Formula & Case & Functional & Remark & Work function with the adsorbate present [eV] \\
\hline
clean c-TaN(100) with a distorted structure & adsorbed atomic H, adsorption density 0.65 nm⁻² & r²SCAN on r²SCAN+rVV10 geometries & the thin slab distorts; the surface is metastable, as it has a lower form & 3.45 \\